compound & symmetry & case & theory & remark & result \\
\hline
LaNiSn & Pnma & r2SCAN structure, axes b < c < a & PBEsol + Boltzmann transport with a constant mean free path & the same calculation in r2SCAN missed its lab check & apparent carrier density 1/(e·abs(⟨R$_{H}$⟩)) at 295 K 2.28 ×10²² cm⁻³; Hall mobility per nm of mean free path at 295 K 1.26 cm² V⁻¹ s⁻¹ \\
Sr$_{3}$Ge$_{2}$N$_{2}$ & P2$_{1}$/m & geometry optimized at the r²SCAN level, axis convention b < a < c & HSE06 + Boltzmann transport with a constant mean free path & the same calculation in r2SCAN missed its lab check; so anisotropic that a polycrystal's value can lie far from the mean; numerically unsure, as it hardly conducts in one direction & apparent carrier density 1/(e·abs(⟨R$_{H}$⟩)) at 295 K 12.2 ×10²² cm⁻³ \\
K2Mg5Sn3 & I4/mmm & r2SCAN structure & r2SCAN + Boltzmann transport with a constant mean free path & this method missed its lab check; the bands' parts of the mean Hall coefficient nearly cancel, so unequal scattering could change even its sign; so anisotropic that a polycrystal's value can lie far from the mean & apparent carrier density 1/(e·abs(⟨R$_{H}$⟩)) at 295 K 0.272 ×10²² cm⁻³; Hall mobility per nm of mean free path at 295 K 3.31 cm² V⁻¹ s⁻¹ \\
La$_{2}$InSi$_{2}$ (lanthanum indium silicide) & Pbam & r²SCAN meta-GGA geometry, axes labelled b, a, c from longest to shortest & PBEsol + Boltzmann transport with a constant mean free path & the same calculation in r2SCAN missed its lab check; so anisotropic that a polycrystal's value can lie far from the mean & apparent carrier density 1/(e·abs(⟨R$_{H}$⟩)) at 295 K 0.532 ×10²² cm⁻³; Hall mobility per nm of mean free path at 295 K 3.53 cm² V⁻¹ s⁻¹ \\
BaMg$_{2}$Sn$_{2}$ intermetallic & P4/nmm & r2SCAN-relaxed structure & r2SCAN + Boltzmann transport with a constant mean free path & this method missed its lab check; may not be converged; so anisotropic that a polycrystal's value can lie far from the mean & apparent carrier density 1/(e·abs(⟨R$_{H}$⟩)) at 295 K 2.46 ×10²² cm⁻³; Hall mobility per nm of mean free path at 295 K 0.509 cm² V⁻¹ s⁻¹ \\
TiP-type HfP & P6$_{3}$/mmc & r2SCAN-relaxed structure & LAK + Boltzmann transport with a constant mean free path & the same calculation in r2SCAN missed its lab check & apparent carrier density 1/(e·abs(⟨R$_{H}$⟩)) at 295 K 0.565 ×10²² cm⁻³; Hall mobility per nm of mean free path at 295 K 4.36 cm² V⁻¹ s⁻¹ \\
Pd$_{5}$Cu$_{5}$B$_{2}$ (palladium copper boride) & F$\bar{4}$3m & r2SCAN-relaxed structure & LAK + Boltzmann transport with a constant mean free path & the same calculation in r2SCAN missed its lab check; may not be converged & apparent carrier density 1/(e·abs(⟨R$_{H}$⟩)) at 295 K 1.83 ×10²² cm⁻³; Hall mobility per nm of mean free path at 295 K 1.48 cm² V⁻¹ s⁻¹ \\
Rh$_{6}$Sn$_{5}$B$_{2}$ (rhodium tin boride) & P$\bar{6}$2m & r2SCAN-relaxed structure & HSE06 + Boltzmann transport with a constant mean free path & the same calculation in r2SCAN missed its lab check & apparent carrier density 1/(e·abs(⟨R$_{H}$⟩)) at 295 K 5.81 ×10²² cm⁻³; Hall mobility per nm of mean free path at 295 K 0.458 cm² V⁻¹ s⁻¹ \\
HfIrSn intermetallic & P$\bar{6}$2m & r2SCAN-relaxed structure & PBEsol + Boltzmann transport with a constant mean free path & the same calculation in r2SCAN missed its lab check; so anisotropic that a polycrystal's value can lie far from the mean; numerically unsure, as it hardly conducts in one direction & apparent carrier density 1/(e·abs(⟨R$_{H}$⟩)) at 295 K 0.193 ×10²² cm⁻³ \\
SrNi$_{2}$Ge (strontium nickel germanide) & P6$_{3}$/mmc & r2SCAN-relaxed structure & PBEsol + Boltzmann transport with a constant mean free path & the same calculation in r2SCAN missed its lab check; so anisotropic that a polycrystal's value can lie far from the mean & apparent carrier density 1/(e·abs(⟨R$_{H}$⟩)) at 295 K 11.1 ×10²² cm⁻³; Hall mobility per nm of mean free path at 295 K 0.532 cm² V⁻¹ s⁻¹ \\
Cs$_{5}$Cd$_{2}$Tl$_{11}$ intermetallic & Amm2 & r2SCAN-relaxed structure, a < c < b & r2SCAN with spin–orbit coupling + Boltzmann transport with a constant mean free path & the same calculation in r2SCAN missed its lab check; so anisotropic that a polycrystal's value can lie far from the mean & apparent carrier density 1/(e·abs(⟨R$_{H}$⟩)) at 295 K 0.0470 ×10²² cm⁻³; Hall mobility per nm of mean free path at 295 K 10.7 cm² V⁻¹ s⁻¹ \\
Na$_{2}$PdH$_{2}$ (sodium palladium hydride) & I4/mmm & r2SCAN-relaxed structure & LAK + Boltzmann transport with a constant mean free path & the same calculation in r2SCAN missed its lab check; so anisotropic that a polycrystal's value can lie far from the mean & apparent carrier density 1/(e·abs(⟨R$_{H}$⟩)) at 295 K 0.0368 ×10²² cm⁻³; Hall mobility per nm of mean free path at 295 K 13.8 cm² V⁻¹ s⁻¹ \\
BaPd$_{2}$Sb$_{2}$ (barium palladium antimonide) & I4/mmm & r2SCAN-relaxed structure & r2SCAN + Boltzmann transport with a constant mean free path & this method missed its lab check; without dispersion, so weakly bound layers or chains may lie too far apart; the bands' parts of the mean Hall coefficient nearly cancel, so unequal scattering could change even its sign & apparent carrier density 1/(e·abs(⟨R$_{H}$⟩)) at 295 K 16.4 ×10²² cm⁻³; Hall mobility per nm of mean free path at 295 K 0.238 cm² V⁻¹ s⁻¹ \\
Sr$_{2}$Pd$_{2}$Al intermetallic & Fdd2 & r²SCAN meta-GGA geometry, axes labelled b, a, c from longest to shortest & HSE06 + Boltzmann transport with a constant mean free path & the same calculation in r2SCAN missed its lab check; the mean Hall coefficient's sign depends on the scattering that is assumed & apparent carrier density 1/(e·abs(⟨R$_{H}$⟩)) at 295 K 4.12 ×10²² cm⁻³; Hall mobility per nm of mean free path at 295 K 0.474 cm² V⁻¹ s⁻¹ \\
ZrB$_{12}$ (zirconium boride) & Fm$\bar{3}$m & r2SCAN-relaxed structure & HSE06 + Boltzmann transport with a constant mean free path & the same calculation in r2SCAN missed its lab check & apparent carrier density 1/(e·abs(⟨R$_{H}$⟩)) at 295 K 2.72 ×10²² cm⁻³; Hall mobility per nm of mean free path at 295 K 1.75 cm² V⁻¹ s⁻¹ \\
BiPd$_{2}$O$_{4}$ (bismuth palladium oxide) & P$\bar{1}$ & r2SCAN-optimized geometry with lattice parameters a < b < c & PBEsol + Boltzmann transport with a constant mean free path & the same calculation in r2SCAN missed its lab check; it has a gap, or nearly one, in some functional, so may be no metal; so anisotropic that a polycrystal's value can lie far from the mean & apparent carrier density 1/(e·abs(⟨R$_{H}$⟩)) at 295 K 0.327 ×10²² cm⁻³; Hall mobility per nm of mean free path at 295 K 3.98 cm² V⁻¹ s⁻¹ \\
BaPdAs & P-6m2 & r2SCAN structure & LAK + Boltzmann transport with a constant mean free path & the same calculation in r2SCAN missed its lab check; without dispersion, so weakly bound layers or chains may lie too far apart; so anisotropic that a polycrystal's value can lie far from the mean & apparent carrier density 1/(e·abs(⟨R$_{H}$⟩)) at 295 K 0.751 ×10²² cm⁻³; Hall mobility per nm of mean free path at 295 K 4.33 cm² V⁻¹ s⁻¹ \\
NbBe$_{12}$ intermetallic & I4/mmm & r2SCAN-relaxed structure & PBEsol + Boltzmann transport with a constant mean free path & the same calculation in r2SCAN missed its lab check & apparent carrier density 1/(e·abs(⟨R$_{H}$⟩)) at 295 K 1.92 ×10²² cm⁻³; Hall mobility per nm of mean free path at 295 K 2.05 cm² V⁻¹ s⁻¹ \\
La$_{3}$HfSb$_{5}$ (lanthanum hafnium antimonide) & P6$_{3}$/mcm & r2SCAN-relaxed structure & r2SCAN with spin–orbit coupling + Boltzmann transport with a constant mean free path & the same calculation in r2SCAN missed its lab check; without dispersion, so weakly bound layers or chains may lie too far apart; may not be converged; so anisotropic that a polycrystal's value can lie far from the mean & apparent carrier density 1/(e·abs(⟨R$_{H}$⟩)) at 295 K 0.381 ×10²² cm⁻³; Hall mobility per nm of mean free path at 295 K 3.77 cm² V⁻¹ s⁻¹ \\
Ni2NbAl & Fm-3m & r2SCAN structure & r2SCAN with spin–orbit coupling + Boltzmann transport with a constant mean free path & the same calculation in r2SCAN missed its lab check; the lattice has imaginary phonons at 295 K in one or more functionals & apparent carrier density 1/(e·abs(⟨R$_{H}$⟩)) at 295 K 2.07 ×10²² cm⁻³; Hall mobility per nm of mean free path at 295 K 2.39 cm² V⁻¹ s⁻¹ \\
BaPtSn$_{3}$ intermetallic & I4mm & r2SCAN-relaxed structure & r2SCAN + Boltzmann transport with a constant mean free path & this method missed its lab check; the bands' parts of the mean Hall coefficient nearly cancel, so unequal scattering could change even its sign & apparent carrier density 1/(e·abs(⟨R$_{H}$⟩)) at 295 K 2.36 ×10²² cm⁻³; Hall mobility per nm of mean free path at 295 K 1.24 cm² V⁻¹ s⁻¹ \\
HfGeTe & P4/nmm & r2SCAN-relaxed structure & LAK + Boltzmann transport with a constant mean free path & the same calculation in r2SCAN missed its lab check; so anisotropic that a polycrystal's value can lie far from the mean & apparent carrier density 1/(e·abs(⟨R$_{H}$⟩)) at 295 K 0.751 ×10²² cm⁻³; Hall mobility per nm of mean free path at 295 K 2.76 cm² V⁻¹ s⁻¹ \\
SrPtAs (strontium platinum arsenide) & P6$_{3}$/mmc & r2SCAN-relaxed structure & r2SCAN + Boltzmann transport with a constant mean free path & this method missed its lab check; so anisotropic that a polycrystal's value can lie far from the mean & apparent carrier density 1/(e·abs(⟨R$_{H}$⟩)) at 295 K 1.21 ×10²² cm⁻³; Hall mobility per nm of mean free path at 295 K 3.41 cm² V⁻¹ s⁻¹ \\
CaHg$_{2}$ intermetallic & P6/mmm & r2SCAN-relaxed structure & r2SCAN with spin–orbit coupling + Boltzmann transport with a constant mean free path & the same calculation in r2SCAN missed its lab check & apparent carrier density 1/(e·abs(⟨R$_{H}$⟩)) at 295 K 1.78 ×10²² cm⁻³; Hall mobility per nm of mean free path at 295 K 2.05 cm² V⁻¹ s⁻¹ \\
ThSi2-type BaGe$_{2}$ & - & r2SCAN-relaxed structure & r2SCAN + Boltzmann transport with a constant mean free path & this method missed its lab check; the bands' parts of the mean Hall coefficient nearly cancel, so unequal scattering could change even its sign & apparent carrier density 1/(e·abs(⟨R$_{H}$⟩)) at 295 K 2.07 ×10²² cm⁻³; Hall mobility per nm of mean free path at 295 K 0.941 cm² V⁻¹ s⁻¹ \\
LaRuSi2 & P21/m & r2SCAN structure, axes b < a < c & HSE06 + Boltzmann transport with a constant mean free path & the same calculation in r2SCAN missed its lab check & apparent carrier density 1/(e·abs(⟨R$_{H}$⟩)) at 295 K 2.92 ×10²² cm⁻³; Hall mobility per nm of mean free path at 295 K 1.03 cm² V⁻¹ s⁻¹ \\
CaF2-type Al$_{2}$Pt & - & r2SCAN-relaxed structure & r2SCAN with spin–orbit coupling + Boltzmann transport with a constant mean free path & the same calculation in r2SCAN missed its lab check & apparent carrier density 1/(e·abs(⟨R$_{H}$⟩)) at 295 K 11.2 ×10²² cm⁻³; Hall mobility per nm of mean free path at 295 K 0.650 cm² V⁻¹ s⁻¹ \\
HfNiSi (hafnium nickel silicide) & Pnma & geometry optimized at the r²SCAN level, axis convention b < a < c & LAK + Boltzmann transport with a constant mean free path & the same calculation in r2SCAN missed its lab check & apparent carrier density 1/(e·abs(⟨R$_{H}$⟩)) at 295 K 0.175 ×10²² cm⁻³; Hall mobility per nm of mean free path at 295 K 2.87 cm² V⁻¹ s⁻¹ \\
NiRhAs (nickel rhodium arsenide) & P4/nmm & r2SCAN-relaxed structure & HSE06 + Boltzmann transport with a constant mean free path & the same calculation in r2SCAN missed its lab check & apparent carrier density 1/(e·abs(⟨R$_{H}$⟩)) at 295 K 1.98 ×10²² cm⁻³; Hall mobility per nm of mean free path at 295 K 1.03 cm² V⁻¹ s⁻¹ \\